DFT results

- BaBi2O6 (P-31m): r²SCANh net magnetization 0.00 μB/atom
- LaNiB3O7 (Cmme), neutral O vacancy, O-rich: r²SCAN+U defect formation energy 6.48 eV
- Ca2Pt7AlP3 (I-4m2), (114) surface: DFT (r2SCAN) E_surf 1.29 J m⁻²
- ZrPd2Si2 (I4/mmm), (116) surface: DFT (r2SCAN) E_surf 1.57 J m⁻²